r2SCAN meta-GGA gives a Ga atom (bonded to 4 O; 3.23 Å from the defect) at an O vacancy holding one H (charge +1; as H on metal; the missing O was bonded to 2 In and 1 Ga; nearest metals Ga at 1.9 Å, In at 2.1 Å, In at 2.5 Å, Ga at 3.3 Å and In at 3.7 Å) in underdense amorphous InGaZnO4 of density 4.75 g/cm³ (remark: such values missed their lab check; a learned potential made the glass) a C_Q (e²qQ/h) of ⁷¹Ga of -15.9 MHz and an electric field gradient asymmetry parameter of 0.41.